α-cristobalite SiO2(101) with 4.9 single silanols per nm², band of the wag of CH2 bonded to C and Ru (the higher in wavenumber of 2 such; one mode per cell) at the reacting site after the step O-H* + Ru(EtCp)(dmpd) → O-Ru(dmpd)* + EtCpH (dmpd = 2,4-dimethylpentadienyl), 1.6 nm² cell
functional: r²SCAN+rVV10
remark: the product may have lower forms
contribution of the assigned motion to the band: 48 %

bare Mo(110), band of the skeletal bend at CH bonded to two C and two Mo (the lower in wavenumber of 2 such; 2 modes per cell) at the reacting site before the step C5H5* → C5H4* + H* (earlier: Cp is adsorbed alone), 1.1 nm² cell
functional: r²SCAN+rVV10
contribution of the assigned motion to the band: 68 %

Si(110) surface with all other sites capped by H, band of the umbrella of GeH3 bonded to Ge (mixed with the umbrella of GeH3 bonded to Si; one mode per cell) at the reacting site after the step Ge2H6(g) → GeH3* + GeH3* (at two bonded surface atoms (bare Si and bare Ge)), A<sub>cell</sub> = 1.3 nm²
functional: r²SCAN+rVV10
remark: the product may have lower forms
contribution of the assigned motion to the band: 68 %

Ir(111), with a quarter layer of O in fcc hollows (2×2), band of the wag of CH2 bonded to C and Ir (one mode per cell) at the reacting site after the step Pt(MeCp)Me3 → C9H15Pt* + H* (Pt(MeCp)Me3 dissociates at a C-H bond of the ring's methyl), A<sub>cell</sub> = 1.0 nm²
functional: r²SCAN+rVV10
remark: the product may have lower forms
contribution of the assigned motion to the band: 78 %

hydroxylated m-HfO<sub>2</sub>(-111) surface (OH coverage: 2.3 nm⁻² terminal, 2.3 nm⁻² bridging), band of the C-C stretch of CH bonded to two C (mixed with the bend of CH bonded to two C; the highest in wavenumber of 3 such; 2 modes per cell) at the reacting site after the step OH* + aniline → NHPh* + H2O, A<sub>cell</sub> = 1.3 nm²
functional: r²SCAN+rVV10
remark: the product may have lower forms
contribution of the assigned motion to the band: 74 %

α-Al<sub>2</sub>O<sub>3</sub>(0001) (hydroxylated, bridging OH: 15.3 nm⁻²), band of the bend of OH bonded to two Al (mixed with the rock of CH3 bonded to Si; the lower in wavenumber of 2 such; 6 modes per cell) at the reacting site before the step O-SiMe3* + TiCl4 → O-TiCl3* + SiMe3Cl (earlier: SiMe3(NMe2) binds at O-H and loses NMe2 as HNMe2), A<sub>cell</sub> = 1.4 nm²
functional: r²SCAN+rVV10
contribution of the assigned motion to the band: 67 %

hydroxylated h-La<sub>2</sub>O<sub>3</sub>(0001) slab carrying 10.0 OH groups per nm², band of the bend of OH bonded to two La and Mo (mixed with the Mo-O stretch of O bonded to La and Mo; the higher in wavenumber of 2 such; one mode per cell) at the reacting site after the step O-H* + MoO2Cl2 → O-MoO2Cl* + HCl, A<sub>cell</sub> = 1.2 nm²
functional: r²SCAN+rVV10
remark: one of several forms of this termination; the product may have lower forms
contribution of the assigned motion to the band: 57 %

amorphous Si<sub>3</sub>N<sub>4</sub> at surface coverages of 4.3 nm⁻² for NH<sub>2</sub> and 4.3 nm⁻² for NH, band of the rock of CH3 bonded to Si (mixed with the antisymmetric Si-N stretch of N bonded to three Si; skeletal bend at Si bonded to three C and N; the 2nd highest in wavenumber of 4 such; one mode per cell) at the reacting site after the step N-H* + SiMe3(NMe2) → N-SiMe3* + HNMe2, A<sub>cell</sub> = 1.2 nm²
functional: r²SCAN+rVV10
remark: one small patch, and a learned potential made the glass; the product may have lower forms
contribution of the assigned motion to the band: 34 %